Relaxed structures from a DFT study of O on Sb's site at the Ga core of the 90° Shockley partial in GaSb (F-43m)

They can include metastable forms and reference structures, such as a clean host or a free molecule. Learned potentials proposed many of the starting structures, and made any amorphous part.

The defect in the dipole's cell (Ga288OSb287, charge -1), relaxed in r2SCAN:
576
Lattice="21.2393 -21.3152 0.0118 23.7565 21.3152 -0.032 0 0 17.3492" pbc="T T T"
Sb 22.127 -18.206 0.02
Ga 24.602 -17.307 0.018
Sb 24.492 -14.652 0.013
Sb 16.968 -14.634 0.018
Ga 19.478 -13.751 0.019
Ga 26.963 -13.735 0.015
Sb 11.873 -11.086 0.034
Sb 19.44 -11.088 0.021
Sb 26.926 -11.092 0.01
Ga 21.95 -10.21 0.014
Ga 14.381 -10.142 0.033
Sb 21.979 -7.552 0.02
Sb 29.428 -7.579 0.001
Sb 14.408 -7.435 0.036
Ga 24.486 -6.663 0.012
Ga 31.915 -6.707 0.015
Ga 9.303 -6.615 0.024
Ga 16.97 -6.642 0.023
Sb 31.939 -4.068 0.003
Sb 9.209 -3.951 0.033
Sb 17.106 -3.984 0.011
Sb 24.593 -4.008 0.02
Ga 4.161 -3.102 0.027
Ga 19.648 -3.101 0.022
Ga 27.097 -3.104 0.003
Sb 27.388 -0.461 0.013
Ga 1.252 0.452 0.04
Ga 8.529 0.454 0.027
Ga 22.442 0.452 0.035
Sb 30.426 3.048 -0.006
Sb 22.834 3.095 0.015
Sb 38.342 3.058 0
Sb 15.555 3.299 -0.008
Ga 33.035 3.87 0.039
Ga 25.372 3.997 0.012
Ga 40.833 4.018 -0.008
Ga 18.037 4.085 -0.004
Sb 33.088 6.582 0.012
Sb 18.081 6.708 0
Sb 25.497 6.659 0.007
Ga 28.022 7.546 0.01
Ga 35.614 7.52 -0.003
Ga 20.565 7.578 -0.002
Sb 20.581 10.221 -0.001
Sb 28.062 10.212 0.004
Ga 15.614 11.046 0.016
Ga 23.069 11.113 -0.005
Ga 30.581 11.099 0.012
Sb 15.586 13.68 0.045
Sb 23.029 13.767 -0.011
Sb 30.556 13.771 0
Ga 18.053 14.585 -0.019
Ga 25.521 14.659 -0.008
Sb 25.421 17.315 -0.015
Ga 20.405 18.185 -0.018
Ga 34.433 -3.276 0.125
Sb 3.791 -0.446 0.092
Sb 19.894 -0.449 0.072
Ga 15.081 0.726 0.146
Sb 34.866 -0.684 0.521
Ga 12.696 0.963 0.579
Sb 37.525 -0.62 1.916
Sb 11.883 3.066 2.032
Sb 30.639 -11.123 2.148
Sb 13.199 -3.651 2.109
Ga 37.995 -3.217 2.144
Ga 15.843 -3.036 2.135
Sb 30.997 -0.477 2.092
Ga 42.532 0.471 2.147
Ga 7.068 4.018 2.149
Ga 9.431 7.561 2.102
Sb 21.659 17.286 2.147
Ga 24.126 18.193 2.149
Sb 18.384 -18.192 2.18
Ga 20.873 -17.294 2.185
Sb 28.206 -14.652 2.166
Sb 20.751 -14.641 2.182
Ga 15.642 -13.794 2.185
Ga 23.244 -13.756 2.177
Sb 15.641 -11.097 2.185
Sb 23.202 -11.101 2.177
Ga 33.132 -10.287 2.157
Ga 18.168 -10.208 2.192
Ga 25.693 -10.207 2.177
Ga 10.621 -10.142 2.205
Sb 33.116 -7.665 2.16
Sb 25.716 -7.557 2.177
Sb 18.204 -7.533 2.203
Sb 10.626 -7.426 2.204
Ga 35.589 -6.804 2.248
Ga 20.734 -6.662 2.19
Ga 28.212 -6.675 2.166
Ga 13.126 -6.424 2.188
Sb 5.474 -3.967 2.206
Sb 20.848 -4 2.205
Sb 28.297 -4.021 2.166
Ga 23.375 -3.103 2.188
Ga 30.791 -3.138 2.175
Sb 23.637 -0.45 2.205
Ga 5.08 0.461 2.249
Ga 26.171 0.461 2.162
Sb 4.614 3.102 2.176
Sb 19.109 3.093 2.187
Sb 26.617 3.101 2.176
Ga 36.919 3.844 2.159
Ga 21.626 3.989 2.188
Ga 29.197 3.973 2.17
Ga 14.282 4.107 2.155
Sb 21.752 6.648 2.173
Sb 36.874 6.562 2.157
Sb 14.352 6.724 2.167
Sb 29.289 6.651 2.177
Ga 16.844 7.546 2.174
Ga 31.84 7.505 2.194
Ga 24.258 7.555 2.175
Sb 16.854 10.179 2.179
Sb 24.304 10.216 2.169
Sb 31.87 10.211 2.179
Ga 19.329 11.085 2.169
Ga 26.81 11.117 2.171
Sb 19.29 13.732 2.163
Sb 26.791 13.78 2.165
Ga 21.765 14.634 2.159
Ga 29.299 14.686 2.175
Sb 23.794 20.854 2.159
Sb 35.562 -4.177 2.31
Ga 7.989 -3.03 2.267
Sb 16.091 -0.405 2.315
Ga 18.686 0.459 2.268
Sb 34.266 2.985 2.254
Sb 7.675 -0.375 2.364
Ga 33.472 0.417 2.474
Ga 38.675 0.432 4.169
Ga 24.605 -17.304 4.349
Sb 24.484 -14.657 4.345
Sb 16.963 -14.649 4.347
Ga 19.475 -13.763 4.348
Ga 26.965 -13.776 4.337
Sb 26.913 -11.131 4.338
Ga 29.396 -10.264 4.32
Ga 21.953 -10.217 4.346
Ga 14.38 -10.148 4.339
Sb 21.987 -7.558 4.35
Sb 29.384 -7.632 4.331
Sb 14.404 -7.439 4.326
Ga 31.881 -6.847 4.326
Ga 24.492 -6.661 4.344
Sb 31.871 -4.233 4.315
Sb 39.208 -4.055 4.335
Sb 24.604 -4.007 4.345
Ga 27.111 -3.112 4.335
Sb 27.357 -0.456 4.332
Sb 41.255 -0.463 4.251
Ga 29.861 0.424 4.271
Ga 1.256 0.457 4.336
Sb 15.332 2.971 4.301
Sb 8.278 3.123 4.331
Sb 38.313 3.082 4.312
Ga 17.844 3.92 4.342
Ga 25.386 4.009 4.341
Ga 40.829 4.001 4.307
Ga 10.71 4.061 4.287
Sb 18.007 6.59 4.34
Sb 10.686 6.695 4.252
Sb 25.514 6.676 4.34
Ga 20.501 7.508 4.338
Ga 35.621 7.504 4.335
Ga 13.145 7.596 4.332
Ga 28.042 7.578 4.336
Sb 13.124 10.216 4.335
Sb 20.551 10.168 4.332
Sb 28.097 10.255 4.336
Ga 23.04 11.083 4.336
Ga 30.625 11.173 4.337
Sb 23.01 13.742 4.329
Sb 30.647 13.875 4.336
Ga 18.052 14.612 4.333
Ga 25.5 14.639 4.33
Sb 25.393 17.296 4.32
Ga 20.41 18.2 4.307
Sb 22.131 -18.204 4.351
Sb 11.875 -11.102 4.361
Sb 19.444 -11.1 4.35
Ga 16.953 -6.593 4.366
Ga 9.419 -6.408 4.377
Sb 17.018 -3.919 4.38
Sb 9.521 -3.657 4.392
Ga 4.123 -3.122 4.357
Ga 19.595 -3.093 4.367
Ga 12.31 -2.53 4.413
Sb 3.77 -0.462 4.351
Sb 19.882 -0.441 4.436
Ga 22.445 0.457 4.387
Sb 22.85 3.101 4.351
Sb 30.421 3.052 4.362
Ga 33.049 3.883 4.435
Sb 33.085 6.587 4.39
Ga 15.625 11.032 4.352
Sb 15.606 13.657 4.376
Ga 34.289 -3.299 4.475
Ga 14.633 0.226 4.515
Ga 9.005 0.541 4.558
O 12.805 -0.605 4.651
Sb 33.786 -0.701 4.928
Ga 11.365 0.361 5.577
Sb 31.184 -0.666 6.279
Sb 37.683 -0.485 6.415
Ga 42.486 0.454 6.438
Sb 11.903 2.981 6.355
Ga 9.444 7.553 6.436
Sb 18.356 -18.203 6.515
Ga 20.854 -17.31 6.517
Sb 20.738 -14.652 6.52
Sb 28.208 -14.644 6.505
Ga 23.234 -13.768 6.515
Ga 15.694 -13.74 6.514
Sb 15.667 -11.062 6.502
Sb 23.192 -11.112 6.517
Sb 30.642 -11.123 6.484
Ga 33.124 -10.252 6.515
Ga 10.619 -10.16 6.527
Ga 18.191 -10.194 6.514
Ga 25.684 -10.222 6.504
Sb 25.703 -7.572 6.512
Sb 33.11 -7.628 6.522
Sb 10.627 -7.454 6.532
Sb 18.227 -7.529 6.513
Ga 35.6 -6.804 6.547
Ga 20.754 -6.657 6.517
Ga 28.2 -6.711 6.504
Ga 13.151 -6.531 6.498
Sb 28.261 -4.066 6.509
Sb 5.447 -3.994 6.515
Sb 20.873 -3.999 6.514
Ga 30.755 -3.266 6.475
Ga 23.403 -3.101 6.516
Ga 37.956 -3.149 6.485
Ga 7.944 -3.042 6.495
Sb 23.711 -0.451 6.523
Sb 7.454 -0.41 6.525
Ga 4.945 0.461 6.512
Ga 26.236 0.467 6.52
Sb 4.611 3.114 6.499
Sb 19.093 3.086 6.513
Sb 26.611 3.113 6.515
Ga 7.072 4.029 6.499
Ga 14.316 4.024 6.469
Ga 21.617 3.985 6.509
Ga 29.17 3.996 6.505
Ga 37.029 3.976 6.516
Sb 21.748 6.645 6.508
Sb 14.335 6.662 6.488
Sb 29.278 6.666 6.51
Sb 36.945 6.653 6.501
Ga 16.825 7.519 6.505
Ga 24.257 7.546 6.506
Ga 31.817 7.546 6.528
Sb 16.85 10.155 6.513
Sb 24.301 10.207 6.503
Sb 31.858 10.232 6.512
Ga 19.326 11.067 6.498
Ga 26.808 11.102 6.503
Sb 19.297 13.714 6.49
Sb 26.781 13.765 6.497
Ga 21.763 14.645 6.494
Ga 29.287 14.663 6.495
Sb 21.66 17.302 6.482
Ga 24.131 18.208 6.486
Sb 23.803 20.87 6.469
Sb 35.565 -4.178 6.586
Sb 13.239 -3.818 6.576
Ga 15.826 -3.029 6.622
Ga 18.584 0.46 6.578
Sb 34.51 3.049 6.59
Sb 15.952 -0.371 6.757
Ga 35.208 0.456 6.803
Sb 11.113 -0.444 8.214
Ga 10.715 4.013 8.523
Sb 39.206 -4.084 8.634
Ga 11.706 -3.016 8.644
Sb 27.549 -0.46 8.617
Sb 41.361 -0.463 8.639
Ga 30.15 0.432 8.6
Ga 38.846 0.396 8.616
Sb 30.474 3.085 8.644
Sb 10.669 6.657 8.586
Ga 18.051 14.589 8.65
Ga 20.404 18.19 8.649
Sb 22.127 -18.206 8.683
Ga 24.602 -17.309 8.679
Sb 24.493 -14.653 8.68
Sb 16.966 -14.637 8.689
Ga 19.477 -13.751 8.69
Ga 26.964 -13.733 8.66
Sb 11.878 -11.09 8.7
Sb 19.443 -11.087 8.689
Sb 26.926 -11.09 8.671
Ga 14.398 -10.179 8.674
Ga 21.954 -10.206 8.686
Ga 29.418 -10.22 8.652
Sb 29.429 -7.575 8.674
Sb 14.437 -7.494 8.652
Sb 21.989 -7.546 8.69
Ga 16.985 -6.656 8.693
Ga 24.499 -6.654 8.685
Ga 31.919 -6.708 8.688
Ga 9.299 -6.624 8.707
Sb 31.956 -4.064 8.688
Sb 9.208 -3.964 8.7
Sb 17.132 -3.999 8.713
Sb 24.62 -3.994 8.688
Ga 4.159 -3.098 8.691
Ga 19.67 -3.105 8.697
Ga 27.139 -3.103 8.687
Sb 19.966 -0.455 8.668
Sb 3.827 -0.438 8.726
Ga 8.639 0.434 8.71
Ga 1.271 0.452 8.688
Ga 22.504 0.45 8.678
Sb 38.337 3.048 8.675
Sb 8.277 3.099 8.658
Sb 22.845 3.098 8.68
Sb 15.519 3.232 8.678
Ga 33.078 3.912 8.709
Ga 25.379 3.999 8.685
Ga 40.828 4.011 8.665
Ga 17.993 4.06 8.689
Sb 33.095 6.608 8.681
Sb 18.069 6.69 8.681
Sb 25.498 6.66 8.68
Ga 28.025 7.539 8.685
Ga 35.626 7.524 8.668
Ga 13.131 7.56 8.65
Ga 20.552 7.571 8.677
Sb 13.124 10.185 8.658
Sb 20.576 10.217 8.673
Sb 28.061 10.206 8.678
Ga 15.618 11.028 8.678
Ga 23.064 11.113 8.67
Ga 30.578 11.094 8.688
Sb 15.594 13.655 8.697
Sb 23.027 13.769 8.663
Sb 30.553 13.764 8.675
Ga 25.519 14.663 8.665
Sb 25.419 17.321 8.655
Ga 34.456 -3.274 8.792
Ga 14.934 0.68 9.041
Sb 34.958 -0.691 9.176
Ga 12.666 0.653 10.032
Sb 13.235 -3.882 10.733
Sb 37.535 -0.636 10.668
Sb 11.882 3.137 10.703
Sb 28.194 -14.618 10.821
Ga 23.246 -13.752 10.847
Sb 30.637 -11.121 10.813
Ga 33.124 -10.272 10.835
Ga 25.698 -10.201 10.845
Sb 33.109 -7.649 10.847
Ga 28.224 -6.663 10.846
Ga 13.169 -6.564 10.799
Ga 38.015 -3.233 10.822
Ga 15.858 -3.051 10.84
Sb 23.748 -0.447 10.84
Ga 26.325 0.444 10.824
Ga 42.528 0.47 10.81
Sb 4.6 3.101 10.839
Sb 26.644 3.097 10.84
Ga 36.936 3.861 10.837
Ga 7.031 4.065 10.787
Ga 14.286 4.151 10.804
Sb 29.298 6.629 10.844
Sb 36.885 6.574 10.833
Sb 21.766 6.659 10.845
Sb 14.355 6.758 10.841
Ga 9.432 7.561 10.752
Ga 16.85 7.567 10.848
Ga 24.267 7.56 10.848
Sb 24.306 10.22 10.842
Ga 19.332 11.096 10.841
Ga 26.811 11.115 10.843
Sb 19.29 13.742 10.834
Sb 26.787 13.779 10.838
Ga 21.765 14.642 10.831
Ga 29.294 14.68 10.846
Sb 21.657 17.294 10.818
Ga 24.125 18.2 10.818
Sb 23.799 20.861 10.81
Sb 18.381 -18.19 10.855
Ga 20.872 -17.293 10.853
Sb 20.752 -14.638 10.854
Ga 15.652 -13.786 10.86
Sb 15.648 -11.094 10.856
Sb 23.205 -11.095 10.851
Ga 10.618 -10.169 10.876
Ga 18.177 -10.212 10.865
Sb 10.631 -7.47 10.868
Sb 18.219 -7.541 10.876
Sb 25.726 -7.547 10.853
Ga 35.601 -6.847 10.896
Ga 20.748 -6.658 10.863
Sb 35.604 -4.238 10.943
Sb 5.455 -3.97 10.875
Sb 20.885 -3.995 10.874
Sb 28.331 -4.006 10.858
Ga 23.415 -3.096 10.863
Ga 30.837 -3.131 10.877
Ga 7.963 -3.031 10.907
Sb 31.134 -0.474 10.866
Sb 16.414 -0.437 10.913
Ga 18.899 0.45 10.885
Ga 5.087 0.459 10.901
Sb 34.295 3.026 10.92
Sb 19.154 3.103 10.852
Ga 29.223 3.947 10.858
Ga 21.651 4.004 10.854
Ga 31.842 7.496 10.874
Sb 16.857 10.195 10.855
Sb 31.866 10.194 10.853
Sb 7.674 -0.365 11.03
Ga 33.645 0.44 11.125
Sb 12.682 -0.402 12.536
Ga 12.068 -2.983 12.938
Sb 41.284 -0.457 12.941
Ga 38.712 0.443 12.873
Sb 15.442 3.111 12.947
Ga 10.672 4.106 12.895
Sb 10.666 6.731 12.923
Sb 22.125 -18.201 13.023
Ga 24.599 -17.299 13.018
Sb 24.485 -14.65 13.017
Sb 16.965 -14.635 13.03
Ga 19.481 -13.759 13.025
Ga 26.962 -13.756 13.006
Sb 11.878 -11.109 13.038
Sb 19.448 -11.097 13.03
Sb 26.917 -11.112 13.013
Ga 29.405 -10.251 12.992
Ga 14.388 -10.161 13.022
Ga 21.958 -10.209 13.024
Sb 29.401 -7.613 13.013
Sb 14.411 -7.469 13.005
Sb 21.993 -7.549 13.03
Ga 31.888 -6.781 13.015
Ga 24.502 -6.653 13.025
Ga 16.959 -6.619 13.04
Ga 9.383 -6.503 13.042
Sb 31.925 -4.164 13.037
Sb 39.219 -4.06 13.019
Sb 24.63 -3.996 13.029
Sb 17.057 -3.948 13.046
Sb 9.408 -3.79 13.044
Ga 4.113 -3.116 13.028
Ga 19.631 -3.094 13.035
Ga 27.141 -3.099 13.033
Sb 3.754 -0.457 13.001
Sb 27.45 -0.451 13.044
Ga 15.153 0.448 13.038
Ga 1.244 0.459 12.997
Ga 22.546 0.452 13.035
Sb 22.877 3.103 13.013
Sb 38.316 3.092 12.998
Sb 8.198 3.245 12.993
Ga 17.931 3.992 13.008
Ga 25.408 3.999 13.014
Ga 40.83 4.011 12.99
Sb 18.042 6.642 13.013
Sb 25.52 6.665 13.008
Ga 20.531 7.539 13.011
Ga 35.622 7.502 13.013
Ga 13.133 7.612 13.004
Ga 28.045 7.556 13.007
Sb 13.123 10.23 13.01
Sb 20.562 10.19 13.005
Sb 28.089 10.232 13.005
Ga 15.625 11.044 13.031
Ga 23.049 11.095 13.01
Ga 30.612 11.139 13.013
Sb 23.011 13.751 13.003
Sb 30.619 13.83 13.006
Ga 18.054 14.611 13.01
Ga 25.501 14.644 13.002
Sb 25.386 17.3 12.994
Ga 20.417 18.204 12.986
Ga 34.394 -3.305 13.089
Sb 20.009 -0.45 13.084
Ga 30.007 0.375 13.119
Sb 30.437 3.037 13.056
Ga 33.049 3.877 13.113
Sb 33.09 6.58 13.07
Sb 15.603 13.665 13.056
Ga 8.739 0.674 13.292
Sb 34.058 -0.731 13.422
Ga 11.02 0.653 14.254
Sb 11.83 3.111 15.042
Sb 37.723 -0.492 15.114
Ga 42.515 0.458 15.12
Ga 14.309 4.022 15.125
Ga 9.435 7.564 15.117
Sb 18.361 -18.2 15.195
Ga 20.859 -17.307 15.197
Sb 20.744 -14.648 15.198
Sb 28.189 -14.606 15.193
Ga 23.24 -13.762 15.192
Ga 15.688 -13.729 15.203
Sb 23.199 -11.104 15.194
Sb 30.642 -11.113 15.164
Sb 15.657 -11.046 15.203
Ga 10.619 -10.169 15.205
Ga 18.188 -10.196 15.197
Ga 25.693 -10.211 15.186
Ga 33.124 -10.242 15.192
Sb 25.718 -7.559 15.194
Sb 33.112 -7.618 15.198
Sb 10.631 -7.47 15.207
Sb 18.221 -7.533 15.199
Ga 35.601 -6.789 15.234
Ga 20.747 -6.655 15.199
Ga 28.216 -6.675 15.184
Ga 13.164 -6.549 15.192
Sb 5.429 -4.004 15.188
Sb 20.874 -3.997 15.197
Sb 28.314 -4.027 15.201
Sb 13.224 -3.858 15.189
Ga 37.971 -3.155 15.174
Ga 23.402 -3.101 15.193
Ga 30.789 -3.096 15.169
Ga 7.92 -3.049 15.186
Ga 15.823 -3.031 15.236
Sb 31.4 -0.535 15.176
Sb 7.312 -0.432 15.227
Sb 23.689 -0.449 15.223
Ga 4.837 0.457 15.209
Ga 18.726 0.455 15.235
Ga 26.213 0.457 15.199
Sb 4.587 3.117 15.18
Sb 19.138 3.097 15.176
Sb 26.614 3.104 15.196
Ga 21.649 3.989 15.177
Ga 29.178 3.995 15.196
Ga 37.016 3.975 15.196
Ga 7.026 4.08 15.186
Sb 14.334 6.666 15.151
Sb 21.764 6.65 15.178
Sb 29.276 6.663 15.188
Sb 36.94 6.651 15.181
Ga 16.824 7.532 15.178
Ga 24.269 7.545 15.177
Ga 31.817 7.534 15.209
Sb 16.848 10.171 15.197
Sb 24.304 10.206 15.175
Sb 31.858 10.22 15.19
Ga 19.33 11.069 15.175
Ga 26.809 11.096 15.174
Sb 19.297 13.714 15.168
Sb 26.776 13.758 15.169
Ga 21.764 14.646 15.171
Ga 29.28 14.651 15.169
Sb 21.663 17.303 15.162
Ga 24.135 18.209 15.167
Sb 23.824 20.873 15.151
Sb 35.574 -4.165 15.269
Sb 16.154 -0.375 15.322
Sb 34.499 3.028 15.272
Ga 35.246 0.442 15.442
Sb 10.938 -0.477 16.72
Ga 29.935 0.396 17.184
Ga 10.694 4.059 17.237
Ga 29.417 -10.222 17.335
Sb 39.208 -4.09 17.323
Ga 11.71 -3.002 17.25
Sb 41.389 -0.465 17.32
Ga 38.897 0.425 17.267
Sb 8.262 3.119 17.317
Sb 10.663 6.69 17.283
Ga 13.141 7.552 17.325
Sb 13.129 10.179 17.329
